DFT results

MnP-type rhodium germanide, (1 0 1) surface, outermost layer Ge, subsurface Ge and 2 Rh / r²SCAN / specific surface energy 1.6 J/m^2
Mo2MnB2 (space group P4/mbm), (100) surface, ending in Mn over B / r²SCAN / WF 4.0 eV
Sr2Pd2Al (space group No. 43), Pd_i migration, path: the easiest that leads in all three directions / r2SCAN on a learned potential's paths / migration energy for three-dimensional diffusion 1.21 eV
Pu2TeCl2 (space group No. 166) / r2SCAN+rVV10 / NN Pu–Cl separation 2.85 Å / NN Pu–Te separation 3.14 Å